Computed values

Crystal	Symmetry	System	Theory	Remark	Result
Cd3HgSeTe3	P1	As substituting for Te (site 1 of 3), 1 in 12	HSE06	-	theoretical largest gap near EF 0.688 eV; theoretical energy gap between occupied and unoccupied states 0.000 eV
PdNbZr2	P4/mmm	-	PBEsol	-	E_form -0.35 eV/atom
Y2TeS	P63/mmc	neutral S vacancy, 32-atom cell, from the pure elements	HSE06	doubtful: it includes the strain energy of another functional's geometry	defect formation enthalpy ΔHf 5.05 eV
SnGeSe2	P3m1	neutral Ge-on-Sn antisite (site 2 of 3), 36-atom cell, from the pure elements	AM05	doubtful: it includes the strain energy of another functional's geometry	defect formation enthalpy ΔHf 0.47 eV
SnSSe	-	neutral tin monovacancy (V_Sn) (next to 4 S and 2 Se) in a sheet, 24 atoms/cell	HISS	-	ionization energy 6.40 eV
Fe2WV	-	film, in (110) orientation,, ≈8 Å thick, Fe → Mn substitution at the outermost Fe sites	r2SCAN	doubtful	magnetic moment per atom 0.80 μB/atom
Ti4SnC2Se	P-6m2	(11-20) surface, 8.0 Å film	LDA	-	N(E) within ~0.2 eV of EF 0.528 states/eV per atom
Ca2RuZn3	R-3m	neutral H interstitial, 24-atom cell, from the pure elements	SevenNet-0 (machine-learned potential)	-	defect formation enthalpy ΔHf -0.75 eV